Q: What does PBEsol give for lanthanum monosilicide (LaSi) (P2₁/m)?
A: The density of states within about 0.4 eV of the Fermi level is 0.817 states/eV per atom.

Q: What does r2SCAN+SOC give for TiSn2 (Fddd)?
A: The density of states within about 0.4 eV of the Fermi level is 0.654 states/eV per atom.

Task: estimate the r2SCAN result for Cu₂ZnCl₄ (I-42m).
Answer: hole mass (harmonic mean over directions) 1.982 m_e

Q: What does r2SCAN give for the (100) surface of BaIrNiAs2 (I-4m2) (6.0 Å film)?
A: The mean distance to the nearest neighbour is 2.540 Å, the distance between the film's outermost nuclei is 4.580 Å and the shortest distance between two atoms is 2.291 Å.

Q: What does SCAN+rVV10 give for Sb2Te5 (C2/m)?
A: The energy of formation is 0.05 eV/atom.

Task: estimate the SevenNet-l3i5 (machine-learned potential) result for the Ta₄Mo₃ (0001) surface (R-3m) (13.1 Å film).
Answer: surface energy 2.61 J/m2

Task: estimate the SOGGA11 result for Al₂SnIBr₅ (P1) (remark: doubtful: it includes the strain energy of another functional's geometry).
Answer: energy of mixing from Al2SnI6 and Al2SnBr6 in the R3 structure 8.094 meV/atom

Task: estimate the HSE12 result for Al substituting for V (4-fold site) in Sc2VO5 (I-4) (1 in 5) (remark: doubtful).
Answer: computed widest gap near the Fermi level 2.576 eV

Task: estimate the r2SCAN result for In substituting for Al in Sc₉ZrAl₂ (P4/mmm) (1 in 4).
Answer: substitution energy -0.36 eV

Task: estimate the HSEsol result for a nanosheet of PbZnSeTe (P3m1) (2 layers) (remark: doubtful).
Answer: electron affinity 4.70 eV

Q: What does PBEsol give for the (010) surface of IrNiGe2 (Pmc21) (11.9 Å film)?
A: The surface energy is 2.49 J/m2.

Task: estimate the r2SCAN result for N substituting for C (site 3 of 4) in TaSi₃C₄ (P3m1) (1 in 16).
Answer: lattice constant a 3.137 Å, lattice constant c 10.59 Å, mean distance from the doped site to its 4 nearest neighbours 1.942 Å and change in volume per atom -0.689 %

Task: estimate the HSE06 result for the In₃NAsSb (010) surface (Cm) (6.1 Å film) (remark: doubtful: it includes the strain energy of another functional's geometry).
Answer: surface energy 0.49 J/m2

Q: What does HISS give for the orthorhombic calcium metagermanate perovskite (001) surface (7.9 Å film)?
A: The ionization energy is 7.89 eV.

Q: What does SevenNet-l3i5 (machine-learned potential) give for neutral interstitial Pt in MgSc₂Pt₂ (P4/mbm) (30-atom cell, from the pure elements)?
A: The defect formation energy is -0.26 eV.

Task: estimate the HISS result for the Zr₆C₂N (101) surface (P4₂/mnm) (9.5 Å film) (remark: doubtful: it includes the strain energy of another functional's geometry).
Answer: surface energy 2.60 J/m2

Q: What does PET-OMat-S+D3(BJ) (machine-learned potential) give for Mg₂ZnN₂ (I4/mmm)?
A: The volume is 11.8 Å³/atom.

Q: What does HSE06 give for Y substituting for La in RbK₂LaBr₆ (R3) (1 in 4) (remark: doubtful: it includes the strain energy of another functional's geometry)?
A: The substitution energy is 0.35 eV.

Q: What does r2SCAN give for Nb₅W₃ (Cmmm)?
A: The elastic Debye temperature is 252.6 K.

Task: estimate the r2SCAN result for the (100) surface of Tl2HgSiSe4 (I-42m) (11.9 Å film).
Answer: electron affinity 4.25 eV

Task: estimate the r2SCAN result for the Ti₂SnO₆ (11-20) surface (P-31m) (10.0 Å film).
Answer: electron affinity 5.05 eV

Q: What does r2SCAN give for a neutral Al-on-Ti antisite defect in TiAl₃N₄ (I4/mmm) (40-atom cell)?
A: The density of states within about 0.4 eV of the Fermi level is 0.232 states/eV per atom.

Task: estimate the PET-OMat-S (machine-learned potential) result for Li₂CdGeSe₃Te (Cm).
Answer: volume 26.8 Å³/atom

Task: estimate the HSE06 result for B substituting for C in Ti₄ZnGeC₂ (P-6m2) (1 in 8).
Answer: substitution energy 1.37 eV

Task: estimate the PBEsol result for YNiAl₅ (P4/mmm).
Answer: density of states within about 0.4 eV of the Fermi level 0.332 states/eV per atom

Q: What does PBEsol give for In₄GaAsSb₄ (Imm2)?
A: The bulk modulus is 46 GPa.

Task: estimate the r2SCAN result for BeZn₂Te₃ (P3m1).
Answer: computed band gap 2.29 eV

Task: estimate the PBEsol result for Si substituting for Ge in TaGe2 (P3212) (1 in 18).
Answer: density of states within about 0.4 eV of the Fermi level 0.322 states/eV per atom

Task: estimate the rMS-RPBEl result for the NbMoO₄ (100) surface (I-4m2) (6.0 Å film) (remark: doubtful: it includes the strain energy of another functional's geometry).
Answer: surface energy 0.97 J/m2

Q: What does r2SCAN give for SrPd₂GaSi (P4/nmm)?
A: The density of states within about 0.4 eV of the Fermi level is 0.524 states/eV per atom.

Task: estimate the r2SCAN result for the MgYAu₄Zn₂ (11-20) surface (R-3m) (4.5 Å film).
Answer: work function 4.07 eV

Task: estimate the PET-OMat-S (machine-learned potential) result for the (110) surface of NiVO4 (C2/c) (4.5 Å film).
Answer: surface energy 0.32 J/m2